Calculations on monoclinic Sc2TaC2 [C2/c] (-3% (001) biaxial strain, out-of-plane dimension fixed) with r²SCAN yield a mean distance to the nearest neighbour of 2.153 Å, a shortest distance from C to its first shell of neighbours of 2.070 Å and a longest distance from C to its first shell of neighbours of 2.316 Å.